Calculated properties

amorphous SiO2 surface carrying 4.1 × 10¹⁴ OH/cm², band of the Si-O stretch of OH bonded to Si (mixed with the motion of the slab's own bonds; the lower in wavenumber of 2 such; 4 modes per cell) at the reacting site before the step O-H* + SiMe3(OEt) → O-SiMe2(OEt)* + CH4, simulation cell of 1.5 nm²; r2SCAN+rVV10 (remark: one small patch, and a learned potential made the glass); mean length of the bonds involved in the stretch 1.621 Å; bond-parallel Cartesian force constant k_∥ between the two bonded atoms 27.8 eV/Å²; contribution of the assigned motion to the band 73 %